According to HSE06, Zn incorporated on the Ga sublattice paired with F in an interstitial position (Zn_Ga–F_i) in wurtzite GaN [#186] (remark: Zn_Ga–F_i can rearrange into a lower defect) has a μ_spin(q = 0) of 0 μ_B, a μ_spin(q = -1) of 1 μ_B and a μ_spin(q = -2) of 0 μ_B.
According to HSE06, CuCsBr3(011) [#20] (outermost layer Br, subsurface Cu (out of CuBr), a half-occupied layer of Br, Br (out of CuBr) and Br, from the bulk band edges) has a CBM depth below vacuum of 5.44 eV.
At the r2SCAN level, Cu2GeO3(010) [#9] (outermost layer O, subsurface Cu, from the bulk band edges) shows a CBM depth below vacuum of 4.54 eV.
At the DD-RSH-CAM level, the P vacancy (V_P) in Cd2GeSiP4 [#82] (remark: further charges may be stable) shows a transition level ε(3+/+) measured from the VBM of 0.06 eV, a transition level ε(3+/+) measured down from the CBM of 2.03 eV, a transition level ε(+/0) measured from the VBM of 0.85 eV, a transition level ε(+/0) measured down from the CBM of 1.24 eV, a transition level ε(0/-) measured from the VBM of 0.88 eV and a transition level ε(0/-) measured down from the CBM of 1.21 eV.
According to r2SCAN+rVV10 with HSE06 band edges, F incorporated on the S sublattice (F_S) in InS [#160] (site 3a: 0 0 0.29) (remark: further charges may be stable) has a free-to-bound emission linewidth at room temperature (hole capture in charge state -1) of 0.35 eV.
At the r2SCAN+U level, the (110) surface of MnSiO3 [Pbcn] (ending in O over Mn, from the bulk band edges) shows an ionization potential of 6.25 eV.
At the r2SCAN+rVV10 with HSE06 band edges level, Al incorporated on the Mg sublattice (Al_Mg) in Bi2Mg2Ba [#164] (at the defect's most favorable μ limit) shows a formation energy with the Fermi level at midgap of 0.49 eV.
At the r2SCAN level, the (11-20) surface of Cu3NbSeS3 [R3m] (ending in half a plane of Cu2S2 over CuNbSeS) shows an outward relaxation of surface S atoms relative to the slab center of 0.00 Å and an outward relaxation of surface Cu atoms relative to the slab center of -0.42 Å.